Computed values

compound  system  theory  work function Φ [eV]
MoReS4  sheet, +1.5% biaxial strain in its plane  optB88-vdW  4.66